First-principles data

We ran PBEsol on CaMg2P2 in P-3m1 (ε_[0001] = -1.2%, uniaxial) and found that its energy relative to the unstrained cell is 0.869 meV/atom and its uniaxial stress, positive in tension is -1.053 GPa.

We ran PBEsol0+SOC on Hg4SSeTe2 in I-42m (ε_[110] = -2.4%, uniaxial) and found that its energy relative to the unstrained cell is 3.011 meV/atom and its uniaxial stress, positive in tension is -1.285 GPa.

We ran PBEsol on 2H-YCuO2 ((0001) plane strained biaxially by +1%, remaining dimensions unchanged) and found that its energy relative to the unstrained cell is 2.377 meV/atom and its mean in-plane stress, positive in tension is 2.478 GPa.

We ran PET-MAD-S 1.6 (machine-learned potential) on SrMgAl4 in P6/mmm (+2% uniaxial strain along [11-20]) and found that its energy relative to the unstrained cell is 1.968 meV/atom and its uniaxial stress, positive in tension is 1.414 GPa.

When MgCdO2 in R-3m ((0001) plane strained biaxially by +2%, remaining dimensions unchanged) is calculated with r2SCAN, the energy relative to the unstrained cell is 9.056 meV/atom and the mean in-plane stress, positive in tension is 6.530 GPa.

When Pb4SnTe5 in R-3m (under biaxial strain of -2% in the (0001) plane) is calculated with GFN1-xTB (tight binding), the energy relative to the unstrained cell is 5.142 meV/atom and the mean in-plane stress, positive in tension is -1.363 GPa.

We ran r2SCAN+D3(BJ) on LuSb2O4Cl in P4/mmm (+1.6% biaxial strain in the (100) plane) and found that its energy relative to the unstrained cell is 3.130 meV/atom and its mean in-plane stress, positive in tension is 2.039 GPa.

When Au2HgSiS3Te in Cm (under biaxial strain of +0.75% in the (001) plane) is calculated with SCAN+rVV10, the energy relative to the unstrained cell is 0.364 meV/atom and the mean in-plane stress, positive in tension is 0.231 GPa.

We ran OFR2 on HfSiC2 in P3m1 (ε_[0001] = +0.5%, uniaxial) and found that its energy relative to the unstrained cell is 0.166 meV/atom and its uniaxial stress, positive in tension is 0.861 GPa.

When AgGaTe2 in I-42d (+1.2% shear deformation between [100] and [001]) is calculated with r2SCAN, the energy relative to the unstrained cell is 0.334 meV/atom and the shear stress is 0.293 GPa.

We ran r2SCAN on AlBN2 in P-4m2 (+1.5% biaxial strain in the (110) plane, other dimensions held) and found that its energy relative to the unstrained cell is 6.787 meV/atom and its mean in-plane stress, positive in tension is 9.263 GPa.

When CaBiS2Br in C2/m (under biaxial strain of +2% in the (010) plane) is calculated with r2SCAN, the energy relative to the unstrained cell is 3.891 meV/atom and the mean in-plane stress, positive in tension is 1.073 GPa.